Crystal; Symmetry; Case; Theory; Remark; Result
ordered Al₂Mg₀.₅Zn₀.₅O₄; No. 216; (111)-plane biaxial strain: +2%; GGA-PBE; -; "m_h* (harmonic average over directions) 1.010 m0; E_strain 9.423 meV/atom; mean in-plane stress (negative in compression) 7.761 GPa"
LaLuTa₂O₈; No. 5; (100)-plane biaxial strain: -1.2%; LDA; doubtful; m_h* (harmonic average over directions) 2.259 m0
MgTa₂O₆; No. 113; -; LDA; -; m_h* (harmonic average over directions) 1.998 m0
In₂S₃; -; two-dimensional (2D) nanosheet; PBE+D4; -; m_h* (harmonic average over directions) 0.525 m0